DFT results

[r²SCAN] ZrSi2O6 (space group C2/c, #15), (001)-oriented surface, 5.1 Å thin film: computed band gap = 4.0 eV
[r²SCAN] zinc molybdenum oxide (space group C2/m, #12), substitutional F on the O site (site 3 of 5), 1 of 16 replaced: net spin magnetic moment per cell = 1 μ_B, largest on-site spin moment = 0.429 μ_B